Simulation summary

beryllium chloride (BeCl2) (P-3m1), nanosheet, 1 layer
functional: LDA
remark: doubtful
theoretical band gap: 0.00 eV

Sn2Sb2Te5 (Cm), (010) slab, 6.2 Å film
functional: HSEsol
theoretical band gap: 0.78 eV